Simulation summary

Tb3Ag3Ga8 in Immm, (011) surface
functional: DFT-r2SCAN
surface energy: 1.10 J m-2

Co<sub>4</sub>InAs<sub>3</sub> in P-6m2, #187
functional: r2SCAN+rVV10
computed E<sub>gap</sub>: 0.00 eV

Sc3AlSi2 in Cmcm
functional: DFT-r2SCAN
width of the photon-energy range with indefinite permittivity: 0.00 eV
metric chroma (C*): 2
CIE 1976 lightness (L*): 73
a* (redness/greenness): -2
b*: 1
minimum plasma frequency over polarization directions: 2.08 eV

AlSiO<sub>3</sub> in P-31m, #162
functional: Boltzmann equation in r2SCAN+rVV10
off-diagonal share of the lattice thermal conductivity at 300 K from r2SCAN Boltzmann transport: 1.01 %
max/min LTC anisotropy at 300 K (DFT-r2SCAN + BTE): 1.53
lattice thermal conductivity along the least conductive direction at 300 K (BTE, r2SCAN): 47.33 W m-1 K-1
average phonon linewidth-to-frequency ratio at 300 K from the Boltzmann transport equation with r2SCAN: 0.52 %
mean phonon thermal conductivity κ<sub>ph</sub> at 300 K calculated using r2SCAN with van der Waals corrections: 64.0 W m-1 K-1